Relaxed structures from a DFT study of the aqueous equilibrium [Co(H2O)6]²⁺ + C7H5N2⁻ ⇌ [Co(C7H6N2)(OH)(H2O)3]⁺ + 2 H2O; ligand, in any protonation state: benzimidazole

They can include metastable forms and fragments. Learned potentials proposed many of the starting structures.

A dissolved species (7 C, 1 Co, 15 H, 2 N and 5 O atoms, charge +1, quartet), relaxed in B3LYP-D4 in a continuum of water:
30
pbc="F F F"
Co -1.642 0.923 -0.183
C 2.238 -1.031 -0.384
C 3.233 -1.847 0.165
C 2.991 -2.354 1.44
C 1.799 -2.056 2.138
C 0.813 -1.241 1.587
C 1.041 -0.722 0.303
N 0.263 0.105 -0.506
C 0.957 0.28 -1.62
N 2.139 -0.373 -1.598
H 4.15 -2.073 -0.382
H 3.738 -2.997 1.91
H 1.649 -2.475 3.136
H -0.105 -1.014 2.13
H 0.637 0.878 -2.471
O -3.375 1.737 0.199
O -0.878 2.792 -1.131
O -2.222 0.309 -2.233
O -2.383 -1.002 0.638
O -1.018 1.458 1.888
H 2.826 -0.374 -2.349
H -3.698 2.274 -0.538
H -1.489 3.528 -0.965
H -0.024 3.093 -0.782
H -3.18 0.396 -2.367
H -1.823 0.871 -2.916
H -1.844 -1.78 0.425
H -3.27 -1.212 0.304
H -1.453 2.283 2.154
H -0.069 1.623 2.006

A dissolved species (7 C, 1 Co, 13 H, 2 N and 4 O atoms, charge +1, quartet), relaxed in B3LYP-D4 in a continuum of water:
27
pbc="F F F"
Co -0.552 -0.458 -1.874
C 1.117 0.322 1.978
C 0.982 0.833 3.272
C -0.278 1.31 3.627
C -1.364 1.275 2.723
C -1.225 0.765 1.434
C 0.04 0.286 1.064
N 0.489 -0.279 -0.128
C 1.769 -0.569 0.06
N 2.189 -0.229 1.296
H 1.824 0.854 3.967
H -0.432 1.718 4.629
H -2.336 1.656 3.046
H -2.064 0.732 0.738
H 2.424 -1.023 -0.681
O -1.361 1.54 -1.922
O -2.251 -1.266 -2.157
O 0.792 0.037 -3.387
O 0.477 -2.487 -2.118
H 0.488 0.641 -4.084
H -2.322 1.543 -1.785
H 0.011 -3.041 -2.765
H -2.238 -2.232 -2.21
H 1.24 -0.696 -3.84
H 3.134 -0.359 1.652
H -1.009 2.133 -1.238
H 0.456 -3.003 -1.296

A dissolved species (7 C, 1 Co, 11 H, 2 N and 3 O atoms, charge +1, quartet), relaxed in B3LYP-D4 in a continuum of water:
24
pbc="F F F"
Co -0.497 -1.607 -1.565
C 1.176 1.429 0.88
C 1.284 2.06 2.122
C 0.522 1.528 3.161
C -0.315 0.406 2.966
C -0.419 -0.22 1.726
C 0.341 0.308 0.674
N 0.451 -0.084 -0.66
C 1.309 0.756 -1.225
N 1.767 1.673 -0.349
H 1.933 2.926 2.267
H 0.574 1.988 4.15
H -0.894 0.023 3.81
H -1.062 -1.089 1.574
H 1.619 0.729 -2.269
O 0.102 -3.385 -1.667
O -0.462 -0.993 -3.553
O -2.445 -1.425 -0.899
H 2.431 2.414 -0.569
H 0.024 -3.884 -0.841
H -0.557 -0.038 -3.707
H -1.1 -1.418 -4.149
H -2.628 -0.672 -0.313
H -3.153 -1.424 -1.565

A dissolved species (7 C, 1 Co, 15 H, 2 N and 5 O atoms, charge +1, quartet), relaxed in B3LYP-D4 in a continuum of water:
30
pbc="F F F"
Co -0.248 -1.616 0.125
C 0.215 1.428 -0.231
C 0.758 1.789 1.013
C 1.103 3.127 1.209
C 0.917 4.092 0.192
C 0.381 3.742 -1.047
C 0.027 2.399 -1.259
N -0.517 1.777 -2.369
C -0.635 0.505 -1.995
N -0.222 0.214 -0.732
H 0.906 1.051 1.804
H 1.526 3.437 2.168
H 1.201 5.13 0.384
H 0.238 4.488 -1.833
H -1.039 -0.271 -2.648
O -1.007 -0.966 2.047
O -0.391 -3.555 1.056
O -2.175 -2.192 -0.69
O 1.752 -1.45 0.932
O 0.633 -2.596 -1.599
H -1.202 -0.017 2.108
H -1.826 -1.412 2.315
H 0.283 -3.736 1.73
H -0.349 -4.309 0.444
H -2.772 -2.611 -0.049
H -2.688 -1.465 -1.079
H 2.279 -0.769 0.485
H 1.764 -1.197 1.87
H -0.024 -3.029 -2.168
H 1.111 -1.986 -2.183

A dissolved species with 12 outer waters (7 C, 1 Co, 39 H, 2 N and 17 O atoms, charge +1, quartet), relaxed in B3LYP-D4 in a continuum of water:
66
pbc="F F F"
Co 1.249 -0.675 -0.267
C 1.208 2.426 -0.477
C 1.622 2.822 0.804
C 1.518 4.175 1.128
C 1.016 5.119 0.203
C 0.607 4.734 -1.074
C 0.708 3.375 -1.413
N 0.367 2.706 -2.578
C 0.654 1.43 -2.313
N 1.15 1.181 -1.081
H 2.003 2.097 1.525
H 1.831 4.514 2.119
H 0.949 6.17 0.497
H 0.219 5.463 -1.789
H 0.476 0.626 -3.029
O 0.112 -0.112 1.549
O 1.304 -2.576 0.608
O -0.695 -1.321 -1.12
O 3.177 -0.265 0.72
O 2.309 -1.448 -2.003
H -0.45 0.681 1.35
H -0.543 -0.843 1.645
H 1.837 -2.723 1.427
H 1.405 -3.377 0.038
H -1.16 -1.73 -0.351
H -1.268 -0.548 -1.363
H 3.562 0.567 0.405
H 3.015 -0.138 1.688
H 3.099 -1.931 -1.667
H 1.753 -2.103 -2.477
O -4.278 -0.96 1.597
H -4.946 -1.418 2.131
H -4.116 -0.087 2.049
O -3.693 1.466 2.621
H -3.323 1.439 3.516
H -2.929 1.689 2.031
O -2.217 2.715 -3.456
H -1.237 2.815 -3.272
H -2.275 2.405 -4.372
O 2.753 -2.831 2.905
H 2.599 -1.912 3.222
H 2.332 -3.402 3.565
O 2.208 -0.16 3.245
H 2.302 0.545 3.902
H 1.333 -0.033 2.801
O 4.504 -2.363 -0.576
H 4.343 -3.216 -0.145
H 4.16 -1.694 0.055
O 0.277 -3.095 -2.91
H -0.158 -3.177 -3.771
H -0.266 -2.473 -2.365
O -4.872 -0.286 -1.004
H -5.05 -1.093 -1.51
H -4.731 -0.59 -0.074
O -1.814 -2.068 1.284
H -2.737 -1.743 1.442
H -1.766 -2.955 1.669
O -1.646 1.852 0.865
H -1.218 2.707 0.704
H -1.928 1.517 -0.029
O -2.398 0.767 -1.49
H -2.406 1.408 -2.241
H -3.317 0.414 -1.398
O 1.503 -4.712 -1.074
H 1.012 -4.294 -1.819
H 0.96 -5.467 -0.801

A dissolved species with 12 outer waters (7 C, 1 Co, 37 H, 2 N and 16 O atoms, charge +1, quartet), relaxed in B3LYP-D4 in a continuum of water:
63
pbc="F F F"
Co -0.472 0.042 -0.654
C 1.172 0.831 3.204
C 0.997 1.214 4.538
C -0.308 1.487 4.946
C -1.398 1.38 4.053
C -1.22 1.001 2.723
C 0.089 0.726 2.302
N 0.58 0.302 1.073
C 1.89 0.162 1.231
N 2.293 0.468 2.48
H 1.842 1.289 5.225
H -0.494 1.787 5.98
H -2.405 1.601 4.415
H -2.062 0.915 2.037
H 2.58 -0.159 0.454
O -1.557 1.881 -0.707
O -2.119 -1.022 -0.519
O 0.66 0.69 -2.254
O 0.648 -1.919 -0.869
H 0.093 1.254 -2.849
H -2.443 1.734 -0.296
H 0.358 -2.335 -1.716
H -1.951 -1.846 -0.031
H 1.158 0.045 -2.835
H 3.27 0.435 2.823
H -1.083 2.598 -0.207
H 0.241 -2.468 -0.155
O -0.8 -3.189 1.059
H -0.663 -2.879 1.988
H -0.855 -4.155 1.112
O 0.053 3.673 0.486
H -0.105 4.597 0.238
H 0.855 3.4 -0.027
O -0.174 -2.818 -3.346
H -0.225 -3.763 -3.551
H -1.11 -2.49 -3.305
O 3.324 -1.802 -1.441
H 3.733 -2.678 -1.384
H 2.408 -1.919 -1.09
O -3.868 0.782 0.255
H -4.606 0.796 -0.372
H -3.304 -0.009 -0.008
O 2.163 2.682 -0.968
H 2.493 3.29 -1.646
H 1.715 1.962 -1.468
O -2.751 0.406 -4.694
H -3.677 0.681 -4.767
H -2.758 -0.363 -4.069
O 4.933 0.411 3.503
H 5.566 0.951 3.003
H 5.33 -0.474 3.518
O 1.966 -1.083 -3.774
H 1.252 -1.757 -3.776
H 2.587 -1.393 -3.076
O -2.619 -1.712 -2.979
H -3.389 -2.299 -3.003
H -2.485 -1.456 -2.003
O -1.154 2.261 -3.449
H -1.759 1.636 -3.92
H -1.5 2.294 -2.532
O -0.452 -2.259 3.632
H -0.957 -1.432 3.697
H 0.469 -1.983 3.765
